Fe5Zr [#216] by HSE → mean atomic volume 14.1 Å3/atom
Co4FePd [#156] by SevenNet-l3i5 (machine-learned potential) → elastic modulus C44 64.15 GPa, Voigt-Reuss-Hill Poisson ratio ν_VRH 0.350, longitudinal acoustic velocity (polycrystalline average) 5.524 km/s, shear sound speed (polycrystalline) 2.653 km/s, elastic Debye temperature θD 387.3 K
NiSi2 [Pnnm], on the lattice of PtSi2 by r2SCAN+rVV10 → calculated E_gap 0.00 eV
Ag2CuIn [#47] by GGA-PBEsol → ρ(300 K) 6.4 μΩ cm